{"compound": "cubic NiAlGe", "space_group": "No. 216", "system": "at p = 16 GPa", "method": "LDA", "lowest optical phonon at the zone centre (negative if imaginary) [cm⁻¹]": 255.2}
{"compound": "tetragonal Zr3Sc3Ru2Rh4", "space_group": "No. 139", "method": "MACE-MPA-0 (machine-learned potential)", "bulk modulus [GPa]": 153}
{"compound": "MnInGaTe4", "space_group": "I-4", "method": "PBEsol", "remark": "not the ground state", "volume [Å³ per atom]": 31}
{"compound": "trigonal Zr3S4Te2", "space_group": "No. 156", "method": "rVV10", "bulk modulus [GPa]": 33}
{"compound": "cubic SrAlF6", "space_group": "No. 225", "method": "PBEsol", "remark": "without LO-TO splitting", "top optical phonon [cm⁻¹]": 576}
{"compound": "orthorhombic NbTi3N4", "space_group": "No. 47", "method": "HSE06", "remark": "doubtful: it includes the strain energy of another functional's geometry", "energy of formation [eV per atom]": -1.6}
{"compound": "tetragonal Ca2TaO4", "space_group": "No. 139", "system": "at p = 2 GPa", "method": "PBEsol", "volume [Å³ per atom]": 13}
{"compound": "tetragonal Sr2STe", "space_group": "No. 123", "method": "PBEsol", "volume [Å³ per atom]": 32}
{"compound": "orthorhombic GaAl2As3", "space_group": "No. 21", "method": "PBEsol", "bulk modulus [GPa]": 71}
{"compound": "orthorhombic Cs3NbO2S2", "space_group": "No. 44", "method": "r²SCAN", "remark": "doubtful", "hole mass (harmonic mean over directions) [m_e]": 3.100}
{"compound": "rhombohedral SbInF6", "space_group": "No. 148", "system": "keeping the SbRhF6 lattice", "method": "PBEsol", "theoretical smallest direct gap [eV]": 3.430}
{"compound": "CsBrF2", "space_group": "Pnnm", "system": "at 2 GPa", "method": "r2SCAN+D4", "mean electronic relative permittivity": 2.562, "long-wavelength refractive index (mean over directions)": 1.601}
{"compound": "tetragonal Mo2IrRh", "space_group": "No. 139", "method": "HSE06", "density of states within about 0.2 eV of the Fermi level [states/eV per atom]": 0.371, "mean Fermi velocity [10⁵ m/s]": 9.132}
{"compound": "gamma-indium(II) selenide", "space_group": "No. 160", "method": "r2SCAN+D3(BJ)", "volume [Å³ per atom]": 30}
{"compound": "trigonal B3N2As", "space_group": "No. 156", "method": "LAK", "density of states within about 0.2 eV of the Fermi level [states/eV per atom]": 0.048}
{"compound": "tetragonal ZrNb", "space_group": "No. 129", "method": "vdW-DF-cx", "volume [Å³ per atom]": 20}